## Sn₃Ti₂S₁₀ in #164, neutral missing S atom (site 2 of 5), 45-atom cell
DD-RSH-CAM+SOC results
theoretical maximum gap around the Fermi energy: 1.067 eV
theoretical energy gap between occupied and unoccupied states: 1.067 eV

## rock-salt ScN in #225, Ca-for-Sc substitution, 1 in 27
hybrid DFT (HSE06) results
theoretical maximum gap around the Fermi energy: 0.958 eV
theoretical energy gap between occupied and unoccupied states: 0.000 eV
expt.: undoped ScN (Fm-3m): band gap 0.9 eV